Computed values

crystal; space group; method; remark; result
C4H8ClCuOS; No. 14; r²SCAN+rVV10; -; "mean Bader charge on copper atoms 0.58 e; mean Bader charge on hydrogen atoms 0.07 e; mean Bader charge on carbon atoms 0.19 e; mean Bader charge on oxygen atoms -1.12 e; mean Bader charge on sulfur atoms -0.07 e; mean Bader charge on chlorine atoms -0.69 e"
Ba3GeP4; No. 62; r²SCAN+rVV10 shifted to the HSE06 gap; -; "long-wavelength refractive index 3.42; electronic contribution to the dielectric constant 11.7; index of refraction at 589 nm 3.39; birefringence Δn at long wavelengths 0.714; 589 nm birefringence 1.077; direct-transition absorption onset at α = 1 × 10⁴ cm⁻¹ 1.27 eV"
FrYSiS4; No. 19; r²SCAN+rVV10; -; formation energy per atom -1.7 eV atom⁻¹
Na2In2GeS6; Cc; r²SCAN+rVV10; -; "distance between the nearest germanium and sulfur atoms 2.21 Å; distance between the nearest indium and sulfur atoms 2.45 Å; distance between the nearest sodium and sulfur atoms 2.74 Å"
Zr2TiPt4Sb4; No. 121; DFT (r2SCAN); -; "band gap pressure coefficient 18.2 meV/GPa; calculated change in band gap per unit volumetric strain -2.30 eV; calculated V(∂Eg^dir/∂V) -0.98 eV; bulk modulus B 127 GPa"
Ti4Ni2N; No. 227; DFT (r2SCAN); metallic, and in good metals electrons carry most of the heat; "bulk-to-shear modulus ratio 2.02; speed of sound (longitudinal) 7.33 km/s; transverse acoustic velocity 4.00 km/s; Debye velocity 4.46 km/s; Debye temperature θD 569 K; minimum lattice thermal conductivity 1.6 W m⁻¹ K⁻¹"
CaCu2AgAs2; No. 164; DFT (r2SCAN); -; "reflectance dip wavelength 600 nm; reflectivity at the dip wavelength 30 %"
C17H15BrO3; No. 2; r²SCAN+rVV10 shifted to the HSE06 gap; -; "n at 589 nm along the indicatrix axis 34° from the crystallographic c axis 1.75; index of refraction at 589 nm along a principal axis tilted 45° from a 1.95; refractive index at 589 nm nearly normal to the ac plane 2.45"